Crystal & Symmetry & Functional & Modulus of rigidity (Hill average) [GPa] & VRH Young's modulus [GPa] & Single-crystal elastic constant C11 [GPa] & Single-crystal elastic constant C12 [GPa] & Single-crystal elastic constant C13 [GPa] \\
\hline
CaZrWO6 & P312, No. 149 & BEEF-vdW & 46.87 & 121.0 & 232.2 & 115.5 & 47.20 \\